DFT results

Task: estimate the r²SCAN+rVV10 result for a P atom (bonded to 3 H, and to Cu of the surface) of intact adsorbed PH3 on bare Cu(111) (coverage 1.14 per nm²).
Answer: bond distance R(P–H) 1.41 angstrom, P–Cu(surf) bond length 2.22 angstrom and vertical offset Δz from the highest non-H atom of the pre-adsorption surface 2.3 angstrom